First-principles data

We ran DFT-PBEsol on CuGaC4PN3 (R3m) (remark: doubtful) and found that its electron band mass is 2.13 m₀.